Within rev-vdW-DF2 on r2SCAN+rVV10 geometries, one Fe atom on free-standing graphene with a single C vacancy (remark: the same calculation in r2SCAN+rVV10 missed its lab check; an electronic state is unsure) is found to have a transition-state energy for penetration relative to the free atom of -4.52 eV and a relative energy of the pass-through transition state (zero: adatom on pristine sheet) of -3.98 eV. one Pt atom on a perfect, vacancy-free 1H-MoSe2 ML sheet (freestanding) was studied in RPBE on r2SCAN+rVV10 geometries (remark: the same calculation in r2SCAN+rVV10 missed its lab check; the top is a crossing of two electronic states), where its transition-state energy for penetration relative to the free atom equals 0.66 eV.